Task: estimate the GW (G0W0 from PBEsol) result for Hf2PtS2Se4 (space group Cm, #8).
Answer: calculated lowest direct band-gap energy E_dir 1.589 eV

Task: estimate the r2SCAN meta-GGA result for Zr6FeGaSn (space group P-6, #174) (-2% (0001) biaxial strain).
Answer: mean density of states in a window of roughly ±0.2 eV centred on E_F 1.135 states/eV per atom, E(ε) − E(0) 9.061 meV per atom and average in-plane normal stress (+ tensile, − compressive) -3.124 GPa